At the DFT (r2SCAN) level, Bi<sub>2</sub>InPd<sub>8</sub> (Immm, orthorhombic) shows an electrons per atom (filled shells, Bi 6s) of 1.7, a band centre from the Fermi level (filled shells, Bi 6s) of -11.47 eV, an electrons per atom (filled shells, Bi 6p) of 3.1 and a band centre from the Fermi level (filled shells, Bi 6p) of -4.01 eV.
At the DFT (r2SCAN) level, BaLaIn2Sn2 (P-3m1) shows an electrons per atom (filled shells, In 5s) of 1.3, a band centre from the Fermi level (filled shells, In 5s) of -5.26 eV, an electrons per atom (filled shells, In 5p) of 2.3, a band centre from the Fermi level (filled shells, In 5p) of -2.30 eV, an electrons per atom (filled shells, Sn 5s) of 1.3 and a band centre from the Fermi level (filled shells, Sn 5s) of -7.46 eV.
According to r2SCAN+rVV10, Rb2HgSe2 (Ibam) has an electrons per atom (filled shells, Rb 4p) of 6.0, a band centre from the valence band top (filled shells, Rb 4p) of -10.70 eV, an electrons per atom (filled shells, Hg 5d) of 10, a band centre from the valence band top (filled shells, Hg 5d) of -6.18 eV, an electrons per atom (filled shells, Se 4p) of 5.2 and a band centre from the valence band top (filled shells, Se 4p) of -1.14 eV.
At the DFT (r2SCAN) level, Y4Ir2Ga (R-3m) shows an electrons per atom (filled shells, Ga 4p) of 2.4 and a band centre from the Fermi level (filled shells, Ga 4p) of -2.10 eV.